Calculated properties

[HISS] Co₂NiB in I4̄: calculated band gap = 0.00 eV
[vdW-DF-C09] HPbOI in Pnma, (010) surface, 8.3 Å film (remark: doubtful: it includes the strain energy of another functional's geometry): surface energy = 0.45 J/m2
[DFT-r2SCAN] Cs₂NbCl₄I₂(100) slab in I4/mmm, 11.6 Å thick layer: mean distance to the nearest neighbour = 2.795 Å, distance between the film's outermost nuclei = 11.16 Å, shortest distance between two atoms = 2.391 Å
[DFT-PBEsol] ZrBrCl, Se_Cl center in a sheet, 25% Se doping (remark: doubtful): net spin moment of the cell = 0.249 μB, largest spin moment on one atom = 0.080 μB
[DFT-HSE06] CdSn4Se5 in I4/mmm, (100) surface, 8.4 Å film (remark: doubtful: this k-mesh is coarse for a metal): ionization potential = 5.12 eV
[r²SCAN0] pyrite-type SiN₂: calculated widest gap near the Fermi level = 8.081 eV, calculated gap between filled and empty levels = 8.081 eV
[DFT-r2SCAN] HfTa3C2As2 in P3m1, (11-20) surface, 8.3 Å film: density of states within about 0.2 eV of the Fermi level = 0.432 states/eV per atom
[r²SCAN+rVV10] Mg₂NiO₃(112̄0) slab in P3̄m1, 7.5 Å thick layer: ionization potential = 4.10 eV
[DFT-PBEsol] Rb2PdH4 in I4/mmm, (100) surface, 9.0 Å film: surface energy = 0.23 J/m2
[DFT-r2SCAN] ordered Mg₀.₈₇₅Zn₀.₁₂₅O in Pmmm, neutral Va_Mg center (site 3 of 4), 32 atoms/cell: mean outward shift of the defect site's first shell of neighbours = 0.137 Å, largest shift of a host atom = 0.157 Å
[SG4] ordered Sr₂CaSn₀.₅Ge₀.₅Te₄ in C2/m (remark: doubtful: it includes the strain energy of another functional's geometry): formation energy = -1.23 eV/atom
[DFT-HSE06] TaNbRu₅Co in P4/mmm: density of states within about 0.4 eV of the Fermi level = 0.840 states/eV per atom
[HISS] BaCuAs in I41md, (110) surface, 9.4 Å film: electron affinity = 2.53 eV
[DFT-r2SCAN] Ni₃Au₂CuSn₆(101̄0) slab in P3̄m1, 7.0 Å thick layer: surface energy = 0.98 J/m2
[TM] ordered La₄As₂.₅P₀.₅ in I4̄: density of states within about 0.4 eV of the Fermi level = 0.850 states/eV per atom
[DFT-HSE06] Sr₂Pd₄CuGe₃ in C222, Au_Pd center (site 2 of 3), 1 out of 12: density of states within about 0.4 eV of the Fermi level = 0.385 states/eV per atom